DFT results

clean (110) surface of molybdenum, reaction Mo(CO)6 → Mo(CO)5* + CO* at a full inhibitor layer of C6H6 (bound by C6H6 → C6H5* + ½ H2; 2.6 per nm²), less one molecule per cell,, surface cell area 1.54 nm², p = 10 Pa; transition-state theory on optB88-vdW//r²SCAN+rVV10 (remark: not checked against measurements; no saddle was found; the product can fall back, so it assumes a further step that takes 1 s; the products lie above the transition state; with estimated vibrations); log10 of the site-normalised net rate (s⁻¹) at 150 °C, parallel reactions not considered: -0.4; log10 of the site-normalised net rate (s⁻¹) at 250 °C, parallel reactions not considered: -0.3; log10 of the site-normalised net rate (s⁻¹) at 350 °C, parallel reactions not considered: -0.3
reaction Rh(C2H4)2Cp(g) + AlI3(g) + 1/2 H2(g) → RhAl(s) + CpH(g) + 2 C2H4(g) + 3/2 I2(g); ωB97M-V with measured sublimation enthalpies and rev-vdW-DF2's formation energy of the solid (remark: this method missed its lab check); change in enthalpy on reaction, ΔH, at 298 K: 0.68 eV
non-crystalline In-Zn oxide of metal composition In:Zn = 1:3, O atom (bonded to 4 Zn; 3.22 Å from the defect) at an O vacancy (charge 0; the missing O was bonded to 1 In and 3 Zn; nearest metals Zn at 1.4 Å, Zn at 1.8 Å, In at 2.0 Å, Zn at 2.5 Å and Zn at 3.1 Å); LAK on r²SCAN geometries (remark: such values missed their lab check; a learned potential made the glass; the structure isn't a minimum in HSE06); C_Q(¹⁷O): -1.36 MHz
gaseous Ir(CO)3, name: tricarbonyliridium; CCSD(T)//ωB97X-D3(BJ) (remark: not checked against measurements); VIE: 7.89 eV; first adiabatic ionization energy: 7.60 eV; vertical electron affinity: 1.95 eV; adiabatic electron affinity: 2.61 eV; vertical photodetachment energy of the anion: 3.49 eV